Computed values

formula  space group  case  functional  result
Rb2B11C  P4mm, no. 99  neutral point defect V_Rb, Rb-rich chemical potentials  DFT (r2SCAN)  ΔEf 2.7 eV
AcCdInO4  Pnma, no. 62  -  DFT (r2SCAN)  calculated direct gap Eg^dir 2.10 eV
CdAs2O6  C2/m, no. 12  -  r2SCAN+rVV10  formation energy -1.3 eV atom⁻¹
VReBr6  P-31m, no. 162  -  r2SCAN+U+rVV10  calculated density 5.28 g/cc; signed distance to the hull of all other phases (positive above) 16 meV atom⁻¹
RbNa2AuS2  C2/c, no. 15  -  hybrid DFT (HSE06)  formation energy -1.0 eV atom⁻¹
LiYP2Se6  R3, no. 146  -  r2SCAN+D4  calculated density 4.13 g/cc; signed distance to the hull of all other phases (positive above) -22 meV atom⁻¹
Li2NiAuO4  I4/mmm, no. 139  -  r2SCAN+U  average volume per atom 9 Å³ per atom
CaB2S4  I-4  -  PBEsol, harmonic  minimum PBEsol ω_opt at Γ (< 0 if imaginary) 121 cm^-1; highest Γ-point phonon frequency without LO-TO splitting (PBEsol) 684 cm^-1; lowest cell-doubling zone-boundary phonon frequency from PBEsol (imaginary frequencies given as negative) 91 cm^-1; largest imaginary phonon frequency from PBEsol (shown as negative, 0 if none) 0 cm^-1; upper edge of the PBEsol phonon spectrum 721 cm^-1; ⟨ωph⟩ from PBEsol 352 cm^-1